At the LDA level, ordered Zr0.5Ti0.5Te3 in P-1, #2 (remark: doubtful: it includes the strain energy of another functional's geometry) shows an E_f of -0.6 eV/atom.
At the HSE06 level, the barium strontium calcium sulfide BaSr2CaS4 in Cmmm, #65 (-3% equibiaxial strain in (001)) shows an average volume per atom of 27 Å3/atom.
At the PBEsol level, Sc2InSbO6 in R3, #146 shows an E_f of -2.5 eV/atom.
According to MACE-MPA-0+D3(BJ) (machine-learned potential), Ca2AuO2Cl in R-3m has a G_Hill of 21.31 GPa, a VRH Young's modulus of 57.80 GPa, a C11 of 102.0 GPa, a C12 of 58.61 GPa, a C13 of 42.71 GPa and a C33 of 112.6 GPa.
According to MACE-MPA-0+D3(BJ) (machine-learned potential), Cu2B2SSe3 in Pc has a B_0 of 102 GPa.
According to GW (G0W0 from r²SCAN), the tin mercury sulfide SnHg3S4 in P-43m, #215 (+2% (001) biaxial strain, out-of-plane dimension fixed) has a calculated VBM–CBM gap of 1.0 eV.
According to SevenNet-0 (machine-learned potential), the Fe-Pd-Pt-Ni compound Fe3PdPtNi7 in Pmmm, #47 has a B_0 of 170 GPa.
According to r2SCAN, the molybdenum tungsten platinum silicide MoWPt4Si6 in Pm, #6 (-2% equibiaxial strain in (001)) has an average volume per atom of 14 Å3/atom.